Calculated properties

| Compound | Case | Theory | Remark | Enthalpy at 298 K relative to the separated reactants [kJ/mol] |
|---|---|---|---|---|
| the product complex of the gas-phase reaction Hf(CH3O)(MeCp)2(CH3) + SiH(NH2)3 → HfH(CH3O)(MeCp)2 + Si(CH3)(NH2)3 | singlet; second reactant: a molecular model of a hydride on nitride; surface modeled: silicon nitride | PW6B95-D3(BJ)//ωB97X-D3(BJ) | not checked against measurements | -53.2 |